{"compound": "Y2Cu3Si", "space_group": "Pmm2", "system": "In-on-Si substitution, 1 in 4", "method": "r2SCAN meta-GGA", "ΔE_sub [eV]": 0.79}
{"compound": "Ba2Mg2Ga", "space_group": "C2/c", "method": "GGA-PBEsol", "density of states within about 0.2 eV of the Fermi energy [states/eV per atom]": 0.692, "polycrystalline shear modulus in the Voigt-Reuss-Hill approximation [GPa]": 12.70, "aggregate Young's modulus Y (VRH) [GPa]": 32.28, "Voigt-Reuss-Hill Poisson ratio ν_VRH": 0.271, "longitudinal sound velocity v_l (polycrystalline) [km/s]": 3.179, "transverse wave speed c_T in a polycrystalline solid [km/s]": 1.781}